Simulation summary

Formula	System	Functional	Remark	Result
reaction Ni(CH2CHCH2)(Cp)* → Ni(cyclo[CCHCHCHCH])(CH2CHCH2)* + H* on Al/Ni-terminated NiAl(110) precovered with 22.4 Ni per nm²	supercell area of 0.94 nm²	RPBE//rev-vdW-DF2	the barrier may be too high, as the path starts above the reactants' lowest state; only an estimate, as no saddle converged	energy of the transition state relative to the gas-phase reactant -0.20 eV
reaction Ir(EtCp)(chd)* → Ir(cyclo[CH2CHCHCHCHCH])(EtCp)* + H* on Ir(211) precovered with 1.6 (EtCp) per nm²	1.82 nm² cell, chd: 1,3-cyclohexadiene	optB88-vdW//rev-vdW-DF2	the same calculation in rev-vdW-DF2 missed its lab check on clean surfaces' barriers	energy of the transition state relative to the gas-phase reactant -2.48 eV
the reaction TiCl4* → TiCl3* + Cl* on Si-terminated C54-TiSi2(111) precovered with 8.8 CH3 per nm²	1.36 nm² cell	optB88-vdW//rev-vdW-DF2	the same calculation in rev-vdW-DF2 missed its lab check on clean surfaces' barriers; the surface itself rearranges; may include a further rebuilding of the surface	energy of the transition state relative to the gas-phase reactant 0.97 eV
bond-breaking step CH3CH2I* → C2H5* + I* on oxygen-precovered ruthenium (0001), 9.8 O nm⁻²	supercell area of 1.02 nm²	r2SCAN+rVV10//rev-vdW-DF2	the same calculation in rev-vdW-DF2 missed its lab check on clean surfaces' barriers; a structure isn't fully relaxed; any barrier to entering the layer is left out	energy of the transition state relative to the gas-phase reactant -0.90 eV
reaction Al(CH3)2Cl* → Al(CH3)Cl* + CH3* on Al-terminated γ-TiAl(110) precovered with 17.5 F per nm²	supercell area of 1.37 nm²	r2SCAN+rVV10//rev-vdW-DF2	the same calculation in rev-vdW-DF2 missed its lab check on clean surfaces' barriers; the layer has a lower arrangement that the search missed; the barrier may be too high, as the path starts above the reactants' lowest state; the surface itself rearranges; the search may have missed a lower arrangement of the layer; may include a further rebuilding of the surface; any barrier to entering the layer is left out; DFT didn't follow the whole path; the slab's lower magnetic state isn't used	energy of the transition state relative to the gas-phase reactant -0.26 eV
reaction MoCp(CO)2(NO)* → MoCp(CO)2* + NO* on Mo(110) precovered with 4.6 NH per nm²	supercell area of 1.75 nm²	r2SCAN+rVV10//rev-vdW-DF2	the same calculation in rev-vdW-DF2 missed its lab check on clean surfaces' barriers; the saddle has no imaginary mode on a rigid slab; a lower path, on which other bonds change too, may exist	energy of the transition state relative to the gas-phase reactant -5.20 eV; energy of the transition state less that on the clean surface, both relative to the gas 1.06 eV
H abstraction from adsorbed AlH2Cp, giving adsorbed AlHCp and adsorbed H, on Al/Ru-terminated RuAl(110)	-	rev-vdW-DF2	this method missed its lab check; the top lies below the separated reactants or products	energy of the transition state relative to the gas-phase reactant -4.29 eV
the reaction NiCp2* → Ni(cyclo[CCHCHCHCH])(Cp)* + H* on Ni/Si-terminated NiSi(111) precovered with 2.6 N(CH3)2 per nm²	1.54 nm² cell	RPBE//rev-vdW-DF2	any barrier to entering the layer is left out	energy of the transition state relative to the gas-phase reactant 1.57 eV
elementary step SiCl4* → SiCl3* + Cl* on tetragonal WSi2(112) (Si termination) with CO pre-adsorbed at 9.6 per nm²	supercell area of 1.24 nm²	r2SCAN+rVV10//rev-vdW-DF2	the same calculation in rev-vdW-DF2 missed its lab check on clean surfaces' barriers; the layer has a lower arrangement that the search missed; the barrier may be too high, as the path starts above the reactants' lowest state; the surface itself rearranges; counts from the reactant's rearranged layer; the top may be too high, as its layer is in a higher form than the reactant's; the search may have missed a lower arrangement of the layer; may include a further rebuilding of the surface; the layer is metastable; the barrier may be too low, as DFT didn't follow the whole path	energy of the transition state relative to the gas-phase reactant 1.52 eV
the reaction SiH2I2* → SiHI2* + H* on Si-terminated IrSi(011) (axes b < a < c) precovered with 2.5 CH2CHCH2 per nm²	1.57 nm² cell	optB88-vdW//rev-vdW-DF2	the same calculation in rev-vdW-DF2 missed its lab check on clean surfaces' barriers	energy of the transition state relative to the gas-phase reactant -0.30 eV
the reaction Al(CH3)3* → Al(CH3)2* + CH3* on Co(0001)	-	r2SCAN+rVV10//rev-vdW-DF2	the same calculation in rev-vdW-DF2 missed its lab check; it probably has a faster way to split; an earlier saddle may be higher; a reactant or product has no intact minimum; further bonds break past the saddle	energy of the transition state relative to the gas-phase reactant -1.51 eV
CH3Br_ads → CH3_ads + Br_ads on silicon-terminated Mo5Si3(110)	-	RPBE//rev-vdW-DF2	-	energy of the transition state relative to the gas-phase reactant 0.42 eV
reaction NbH3Cp2* → NbH2Cp2* + H* on Si-terminated NbSi2(10-12) precovered with 4.9 I per nm²	supercell area of 2.05 nm²	optB88-vdW//rev-vdW-DF2	the same calculation in rev-vdW-DF2 missed its lab check on clean surfaces' barriers; the surface itself rearranges; any barrier to entering the layer is left out	energy of the transition state relative to the gas-phase reactant -0.58 eV
reaction MoH2Cp2* → MoH2(Cp)* + (Cp)* on Si-terminated tetragonal MoSi2(112) precovered with 6.1 Cl per nm²	supercell area of 1.65 nm²	rev-vdW-DF2	this method missed its lab check on clean surfaces' barriers; the surface itself rearranges; the layer rearranges into a higher form than its reference, and a lower one may exist; the search may have missed a lower arrangement of the layer; may include a further rebuilding of the surface; DFT didn't follow the whole path	energy of the transition state relative to the gas-phase reactant 1.84 eV
SiH2I2* → SiH2I* + I* on Cl-precovered, Si-terminated TaSi2(10-12) (9.2 Cl/nm²)	supercell area of 1.53 nm²	RPBE//rev-vdW-DF2	the layer has a lower arrangement that the search missed; the barrier may be too high, as the path starts above the reactants' lowest state; the surface itself rearranges; counts from the reactant's rearranged layer; the top may be too high, as its layer is in a higher form than the reactant's; may include a further rebuilding of the surface; the layer is metastable; DFT didn't follow the whole path	energy of the transition state relative to the gas-phase reactant 4.04 eV
the reaction AlH(CH3)2* → Al(CH3)2* + H* on Al-terminated Al3Ta(110) precovered with 5.7 I per nm²	1.4 nm² cell	optB88-vdW//rev-vdW-DF2	the same calculation in rev-vdW-DF2 missed its lab check on clean surfaces' barriers; any barrier to entering the layer is left out	energy of the transition state relative to the gas-phase reactant -1.11 eV
bond-breaking step (CH3)2NNH2* → CH3N(CH2)NH2* + H* on chlorine-precovered rhodium (111), 6.0 Cl nm⁻²	supercell area of 1.01 nm²	RPBE//rev-vdW-DF2	any barrier to entering the layer is left out	energy of the transition state relative to the gas-phase reactant 0.84 eV
reaction CoCp(CO)2* → Co(cyclo[CCHCHCHCH])(CO)2* + H* on Co/Si-terminated CoSi(100) precovered with 2.6 N(CH3)2 per nm²	supercell area of 1.56 nm²	r2SCAN+rVV10//rev-vdW-DF2	the same calculation in rev-vdW-DF2 missed its lab check on clean surfaces' barriers; the slab's lower magnetic state isn't used	energy of the transition state relative to the gas-phase reactant -2.04 eV; energy of the transition state less that on the clean surface, both relative to the gas 0.39 eV
the reaction SiH3N(CH3)2* → N(CH3)2* + SiH3* on Ni-terminated δ-Ni2Si(100) (axes b < a < c) precovered with 2.9 PF3 per nm²	1.05 nm² cell	RPBE//rev-vdW-DF2	-	energy of the transition state relative to the gas-phase reactant 0.46 eV; energy of the transition state less that on the clean surface, both relative to the gas 0.55 eV
elementary step cyclo[C(CH3)(SiCl3)CHCHCHCH]* → MeCp* + SiCl3* on ScSi(010) with mixed Sc/Si termination (cell axes ordered c < a < b)	-	RPBE//rev-vdW-DF2	the path may rise further; the barrier may be far too high, as the path may not begin at the reactant's lowest pose; only an estimate, as no saddle converged	energy of the transition state relative to the gas-phase reactant 0.42 eV
the reaction TiBr4* → TiBr3* + Br* on Al-terminated Al3Ti(110) precovered with 17.1 H per nm²	1.4 nm² cell	rev-vdW-DF2	this method missed its lab check on clean surfaces' barriers; the layer rearranges into a higher form than its reference, and a lower one may exist; the search may have missed a lower arrangement of the layer; any barrier to entering the layer is left out	energy of the transition state relative to the gas-phase reactant -0.73 eV
the reaction Si3H8* → SiH3SiH2SiH2* + H* on Si-terminated NiSi2(111) precovered with 7.8 CO per nm²	1.15 nm² cell	rev-vdW-DF2	this method missed its lab check on clean surfaces' barriers; the layer has a lower arrangement that the search missed; the surface itself rearranges; counts from the reactant's rearranged layer; the top may be too high, as its layer is in a higher form than the reactant's; the layer is metastable; any barrier to entering the layer is left out	energy of the transition state relative to the gas-phase reactant 0.14 eV
reaction AlH3(N(CH3)3)* → AlH3* + N(CH3)3* on Al/Ir-terminated IrAl(110) precovered with 2.9 CH2CHCH2 per nm²	supercell area of 1.02 nm²	rev-vdW-DF2	this method missed its lab check on clean surfaces' barriers; the barrier may be far too high, as the path may not begin at the reactant's lowest pose; only an estimate, as no saddle converged	energy of the transition state relative to the gas-phase reactant -2.22 eV; energy of the transition state less that on the clean surface, both relative to the gas 0.55 eV
reaction Cu(hfac)(vtms)* → Cu(CF3C(O)CC(CF3)O)(vtms)* + H* on Al-terminated θ-CuAl2(001) precovered with 13.7 H per nm²	1.83 nm² cell, hfac: hexafluoroacetylacetonate, vtms: vinyltrimethylsilane, SiC5H12	rev-vdW-DF2	this method missed its lab check on clean surfaces' barriers; the barrier may be far too high, as the path may not begin at the reactant's lowest pose; the surface itself rearranges; the layer rearranges into a higher form than its reference, and a lower one may exist; may include a further rebuilding of the surface	energy of the transition state relative to the gas-phase reactant 0.46 eV
dissociation of adsorbed Si2H6 into SiH3SiH2* and H* on the Ru/Si-terminated (110) surface of CsCl-type RuSi at an extra Si precoverage of 14.4 nm⁻²	supercell area of 0.97 nm²	RPBE//rev-vdW-DF2	-	energy of the transition state relative to the gas-phase reactant 1.03 eV
the reaction Sc(acac)3* → Sc(acac)2* + acac* on Al/Sc-terminated Al3Sc(111) precovered with 1.5 acac per nm²	2.03 nm² cell, acac: acetylacetonate	RPBE//rev-vdW-DF2	the saddle has no imaginary mode on a rigid slab; DFT didn't follow the whole path	energy of the transition state relative to the gas-phase reactant 2.21 eV; energy of the transition state less that on the clean surface, both relative to the gas 1.26 eV
the reaction SiH2Cl2* → SiH2Cl* + Cl* on Si-terminated MnP-type RhSi(011) (axes b < a < c) precovered with 8.8 Cl per nm²	1.58 nm² cell	RPBE//rev-vdW-DF2	-	energy of the transition state relative to the gas-phase reactant 3.06 eV